Computed values

HSE06 gives Na$_6$OTe$_2$ (Fm$\bar{3}$m) a calculated band gap of 1.46 eV.
PBEsol predicts that Na$_4$BaSb$_2$ (R$\bar{3}$m) (keeping the Na$_4$BaAs$_2$ lattice) has a calculated band gap of 0.91 eV.
MS1 predicts that La$_2$O$_2$Se (I4/mmm) (biaxially strained by +1% in the (001) plane) has a calculated band gap of 2.96 eV.
HSE06+D3(BJ) gives Sr$_3$Bi$_2$Se$_6$ (R$\bar{3}$m) (uniaxial strain ∥ [1$\bar{1}$00]: -1.5%, transverse dimensions constant) a calculated band gap of 1.28 eV.
PBEsol predicts that Li$_2$GeF$_6$ (P$\bar{3}$1m) has a calculated band gap of 6.15 eV.
PBEsol gives AgCuCdSiTe$_4$ (I$\bar{4}$) (biaxially strained by +2% in the (110) plane, cell otherwise fixed) (remark: doubtful: the gap is so narrow that the bands may be crossed or inverted) a calculated band gap of 0.10 eV.
HSE06 predicts that La4N2S3 (C2/c) (+1.5% uniaxial strain along [010]) has a calculated band gap of 2.58 eV.
PBEsol predicts that MgAg$_2$SnS$_4$ (I$\bar{4}$2m) has a calculated band gap of 0.42 eV.
HSE06 gives LuTi$_2$Ga$_4$ (I4/mmm) (+1.2% strain applied along the [001] axis) a calculated band gap of 0.00 eV.
HSE06 predicts that WPt$_2$Ni (I4/mmm) (keeping the TaPt$_2$Ni lattice) has a calculated band gap of 0.00 eV.
optB88-vdW gives Sn$_2$Si$_2$Ge (R3m) a calculated band gap of 0.00 eV.
r2SCAN predicts that Ir$_2$PdGa$_3$ (P4/mmm) ([100], [001] shear strain component = +1.5%) has a calculated band gap of 0.00 eV.
sX-LDA gives LiHfPdAl (F$\bar{4}$3m) a calculated band gap of 0.49 eV.
HISS predicts that ZrNbN$_2$ (P$\bar{6}$) has a calculated band gap of 0.00 eV.
PBEsol predicts that Al$_5$Sn (Cmmm) has a calculated band gap of 0.00 eV.
evGW0@r²SCAN gives Be$_2$SbN$_3$ (Cmc2$_1$) a calculated band gap of 3.48 eV.
r²SCAN+SOC predicts that W$_3$MoSe$_8$ (P$\bar{6}$m2) (keeping the W$_3$MoS$_8$ lattice) has a calculated band gap of 0.72 eV.
HSE06 predicts that GdIr$_2$Ga$_2$ (I4/mmm) (+1% strain applied along the [001] axis) has a calculated band gap of 0.00 eV.
HSE06 gives Ca4Pt (P2/m) a calculated band gap of 0.00 eV.
HSE06 predicts that CdPt$_2$Si$_2$ (C2/m) (keeping the MgPt$_2$Si$_2$ lattice) has a calculated band gap of 0.00 eV.
LDA gives Cu$_5$ZnAl$_2$ (Cmmm) (keeping the Ni$_5$ZnAl$_2$ lattice) a calculated band gap of 0.00 eV.
HSE06 gives Ba$_3$SiO$_5$ (I4/mcm) a calculated band gap of 5.01 eV.
HISS predicts that AgAu$_5$Sn$_2$ (I4/mmm) has a calculated band gap of 0.00 eV.
HSE06 predicts that MnP-type PdSi (Pnma) (biaxially strained by -3% in the (001) plane, cell otherwise fixed) has a calculated band gap of 0.00 eV. Experimentally, unstrained PdSi (B31, Pnma) has a band gap of 0 eV (a metal, no gap).
DD-RSH-CAM predicts that TlPF6 (R-3m) has a calculated band gap of 10.01 eV.
r2SCAN gives MgCuAl (Imma) (at 20 GPa) a calculated band gap of 0.00 eV.
LDA predicts that HfSi5C4Ge2 (P3m1) has a calculated band gap of 0.00 eV.
r2SCAN gives Zn5Ag3Al4 (Cm) a calculated band gap of 0.00 eV.
HSE06 gives NbPd$_6$Sb (P4/mmm) a calculated band gap of 0.00 eV.
r²SCAN+SOC predicts that YCu$_2$Al$_3$ (P6/mmm) ([0001], [11$\bar{2}$0] shear strain component = +3%) has a calculated band gap of 0.00 eV.
vdW-DF-cx gives B$_3$AlNSb$_3$ (R3m) a calculated band gap of 0.00 eV.
HSE12s+SOC gives La$_2$Ru$_4$ZnSn$_3$ (P$\bar{4}$m2) a calculated band gap of 0.00 eV.